Task: estimate the r²SCAN result for an O atom (bonded to 2 Ga and 1 Zn; 3.89 Å from the defect) at interstitial H (charge -1; as a hydroxyl; nearest metals Ga at 2.4 Å, Ga at 2.5 Å, Ga at 2.5 Å, Ga at 2.6 Å and Zn at 2.6 Å) in amorphous Ga-Zn mixed oxide with a molar Ga-to-Zn ratio of 5:1 (remark: not checked against measurements; a learned potential made the glass; metals trap two of the electrons; includes a lasting rearrangement of the glass; without the cell's charged background, about 0.2 eV higher per unit of positive charge; with the core hole its sign may differ).
Answer: initial-state O 1s binding energy relative to the average for oxygen in the defect-free film 0.17 eV and O 1s BE shift (initial state only, same atom, defective minus pristine) 0.14 eV